CSe (space group Pnma) was studied in HSE06+D3, where its lowest ω_opt(Γ) (< 0 if imaginary) equals -29.85 cm-1.

Within HSE06, AuMg₃Zn₂ (space group Amm2) is found to have a lowest ω_opt(Γ) (< 0 if imaginary) of 72.70 cm-1.

Within GGA-PBEsol, Mo2Mn3Si (space group R-3m) (on the lattice of Nb2Mn3Si) is found to have a lowest ω_opt(Γ) (< 0 if imaginary) of 125.2 cm-1.

Within GGA-PBEsol, Ta₄CN₃ (space group Pmm2) is found to have a lowest ω_opt(Γ) (< 0 if imaginary) of 158.4 cm-1, a λ of 0.271 and an electron MFP at room temperature of 7.101 nm.

Co₈N (space group Fm3̄m) ([001]–[110] shear strain: +4.5%) was studied in r²SCAN, where its lowest ω_opt(Γ) (< 0 if imaginary) equals 91.93 cm-1.

Au2SnSb (space group R-3m) (+1.5% biaxial strain in the (11-20) plane) was studied in HSE06, where its lowest ω_opt(Γ) (< 0 if imaginary) equals 65.50 cm-1.

Within GGA-PBEsol, MgCdTe₂ (space group P4̄m2) is found to have a lowest ω_opt(Γ) (< 0 if imaginary) of 33.29 cm-1, an average ε_∞ of 6.962 and a long-wavelength refractive index n_∞ averaged over polarisation directions of 2.639.

Within r²SCAN, BaSnF₆ (space group R3̄m) (ε_[112̄0] = +1%, uniaxial) is found to have a lowest ω_opt(Γ) (< 0 if imaginary) of -50.47 cm-1, an average ε_∞ of 2.275 and a long-wavelength refractive index n_∞ averaged over polarisation directions of 1.508.

Within GGA-PBEsol, AgCuZnPbSe₄ (space group I4̄) is found to have a lowest ω_opt(Γ) (< 0 if imaginary) of 42.24 cm-1, a direction-averaged lattice contribution to the thermal conductivity at room temperature of 3.141 W m⁻¹ K⁻¹, an in-plane (⊥ c) lattice thermal conductivity at room temperature of 3.155 W m⁻¹ K⁻¹, a lattice thermal conductivity parallel to c (300 K) of 3.111 W m⁻¹ K⁻¹ and a lattice thermal conductivity (κ_xx + κ_yy + κ_zz)/3 at room temperature with one isotope per element of 3.157 W m⁻¹ K⁻¹.

Within HSE06+D3, Ga2TeSe (space group P-6m2) (-2.4% uniaxial strain along [11-20]) is found to have a lowest ω_opt(Γ) (< 0 if imaginary) of 18.18 cm-1.

Ba2La4SO7 (space group R3m) (+4.5% biaxial strain in the (0001) plane, other dimensions held) was studied in GGA-PBEsol, where its lowest ω_opt(Γ) (< 0 if imaginary) equals 53.60 cm-1.

Mg₂CuAlSe₄ (space group I4̄2m) (under biaxial strain of +3% in the (100) plane, other dimensions fixed) was studied in r²SCAN, where its lowest ω_opt(Γ) (< 0 if imaginary) equals 70.22 cm-1.

Within LDA, CuAu-ordered CuInS₂ (+1% isotropic strain within the (001) plane) is found to have a lowest ω_opt(Γ) (< 0 if imaginary) of 68.30 cm-1.

Within r²SCAN, BaSrCa₂P₂O (space group I4mm) (ε_[001] = -1%, uniaxial) is found to have a lowest ω_opt(Γ) (< 0 if imaginary) of 82.12 cm-1.

GaAlB₂Sb₄ (space group Pmm2) (+2% isotropic strain within the (001) plane) was studied in GGA-PBEsol, where its lowest ω_opt(Γ) (< 0 if imaginary) equals 64.80 cm-1.

In₄AlN₅ (space group R3m) was studied in r²SCAN, where its lowest ω_opt(Γ) (< 0 if imaginary) equals 55.42 cm-1, its direction-averaged lattice contribution to the thermal conductivity at room temperature equals 47.28 W m⁻¹ K⁻¹, its in-plane (⊥ c) lattice thermal conductivity at room temperature equals 54.45 W m⁻¹ K⁻¹ and its lattice thermal conductivity (κ_xx + κ_yy + κ_zz)/3 at room temperature with one isotope per element equals 47.62 W m⁻¹ K⁻¹.

Within rev-vdW-DF2, LaIrZn (space group P6̄m2) (ε_[11̄00] = +0.8%, uniaxial) is found to have a lowest ω_opt(Γ) (< 0 if imaginary) of 60.02 cm-1.

Within PET-OMat-S (machine-learned potential), Na₂AgCuSe₂ (space group P6̄m2) is found to have a lowest ω_opt(Γ) (< 0 if imaginary) of -33.30 cm-1.

La₃AsS₂ (space group Immm) was studied in HSEsol, where its lowest ω_opt(Γ) (< 0 if imaginary) equals 94.13 cm-1.

C₆N₆O₃ (space group P6₃/m) (at 2 GPa) was studied in rVV10, where its lowest ω_opt(Γ) (< 0 if imaginary) equals 75.65 cm-1.

Rb₂NaLiTe₂ (space group P4̄m2) was studied in SevenNet-l3i5 (machine-learned potential), where its lowest ω_opt(Γ) (< 0 if imaginary) equals 47.46 cm-1.

Gd₃Na₂InS₆ (space group C2/m) was studied in HSE06, where its lowest ω_opt(Γ) (< 0 if imaginary) equals 65.59 cm-1.

Within HSE06, SrCa₃Ge₂O₈ (space group Pm) is found to have a lowest ω_opt(Γ) (< 0 if imaginary) of -71.75 cm-1.

Within GGA-PBEsol, BaCdBiF (space group P4/nmm) is found to have a lowest ω_opt(Γ) (< 0 if imaginary) of 16.14 cm-1.